{"formula": "SiO2 with an amorphous structure", "case": "one Xe atom, bottleneck geometry for a single cell: centre to nearest atom of the empty glass 2.59 Å, ring composition 9 Si and 9 O, shortest guest–glass separation Xe···O 2.93 Å", "xc": "rev-vdW-DF2 on r2SCAN+rVV10 geometries", "remark": "not checked against measurements; a learned potential made the glass", "bottleneck energy of the easiest permeation path through the glass, relative to the permeant in vacuum [eV]": 0.82, "bottleneck energy of the easiest diffusion path through the glass, relative to the most stable site [eV]": 1.20}
{"formula": "amorphous HfO2 surface with an OH density of 6.7 nm⁻²", "case": "(cyclopentadienyl)tris(dimethylamido)hafnium adsorbed on a full inhibitor layer of butyl(dimethylamino)dimethylsilane (bound by SiMe2(nBu)(NMe2) + H* → SiC6H15* + C2H7N; 2.5 per nm²), less one molecule per cell,, 1.19 nm² supercell", "xc": "HSE06-D3(BJ)//r2SCAN+rVV10", "remark": "not checked against measurements; one patch of a glass that a learned potential made", "molecular adsorption energy, E(surface + molecule) − E(surface) − E(molecule) [eV]": -1.03}